Q: What does DFT-r2SCAN give for NiGe [P6<sub>3</sub>/mmc, No. 194]?
A: The averaged Ni self-IFC is 150 N/m and the averaged Ge self-IFC is 128 N/m.

Q: What does r2SCAN+U give for Er2Mn2O7 [Fd-3m]?
A: The averaged Er self-IFC is 231 N/m, the averaged Mn self-IFC is 423 N/m and the averaged O self-IFC is 225 N/m.

Q: What does DFT-r2SCAN give for Gd<sub>2</sub>Ge<sub>2</sub>O<sub>7</sub> [P4<sub>1</sub>2<sub>1</sub>2, No. 92]?
A: The averaged Gd self-IFC is 231 N/m, the averaged Ge self-IFC is 569 N/m and the averaged O self-IFC is 242 N/m.

Task: estimate the DFT-r2SCAN result for Ag<sub>4</sub>Au<sub>4</sub>In [I4/mmm, No. 139].
Answer: averaged Ag self-IFC 75 N/m, averaged Au self-IFC 74 N/m and averaged In self-IFC 77 N/m